DFT results

* GaAs (F-43m) with F on 6.25% of the As sites (1.4×10²¹ cm⁻³), periodic array of neutral dopants, at the undoped r2SCAN lattice, site symmetry mm2, no spin-orbit coupling: DFT (r2SCAN) (remark: not checked against measurements; the host is distorted throughout the cell) host-core-aligned shift of the valence band maximum (VBM) with doping -0.186 eV, retained spectral weight at the valence band maximum (VBM) 74 %, F share of the VB edge 0.7 %, E_C(doped) − E_C(undoped) with the host cores aligned 0.213 eV, Bloch spectral weight of the CB edge 56 %, CBM weight on F 0.2 %